Within r2SCAN, a neutral germanium-on-gold antisite defect (4-fold site) in Ba2Au6Ge3 (P31m, No. 157) (cell size N_atoms = 33) is found to have a density of states N(E) averaged over approximately EF ± 0.4 eV of 0.375 states/eV per atom.